First-principles data

DFT-r2SCAN gives a single N-for-O substitution in an amorphous oxide with cation composition In:Ga:Zn = 2:1:1 (charge -1, as a nitride ion, with N bonded to In at 2.09 Å, In at 2.11 Å, In at 2.14 Å, In at 2.28 Å) (remark: a learned potential made the glass) an ω<sub>max</sub> of the defect (harmonic, host fixed) of 647 cm⁻¹ and a Bader charge of that N of -1.51 e.